Computed values

crystal  symmetry  system  theory  electron work function [eV]
Ni3Pt4W2  -  (100) slab, about 8 Å thick (on the ordered crystal's own axes), with Pd for the outermost Ni  r2SCAN meta-GGA  4.3
rhombohedral SnZnRh4Sc2  R-3m  (10-10) surface, 6.4 Å film  r2SCAN+rVV10  4.0
triclinic Nb3Ta10  P-1  (010) surface, 5.4 Å film  r2SCAN+SOC  3.9
hexagonal Ga3IrY2  P63/mmc  (10-10) surface, 4.7 Å film  r2SCAN meta-GGA  3.0
monoclinic SnAuPd4  C2/m  (110) surface, 14.2 Å film  optPBE-vdW  5.0
In5Ag  -  (110) slab, about 9 Å thick, with Cd for the outermost In  v2-sregTM  4.1
Pd3NbZr4  -  (110) slab, about 7 Å thick  DFT (PBEsol)  4.1
orthorhombic In3Ir  Pnma  (100) surface, 3.7 Å film  HSE06 hybrid DFT  3.6
V5Au  Cmmm  (100) surface, 8.7 Å film  WC  4.5
WIr2Ga  P4/mmm  (110) surface, 4.0 Å film  r2SCAN meta-GGA  4.9
monoclinic GaLa3O  C2/m  (010) surface, 8.7 Å film  HSE06 hybrid DFT  2.6
monoclinic Mo4W2Ta2Ti  C2/m  (100) surface, 12.8 Å film  DFT (PBEsol)  4.3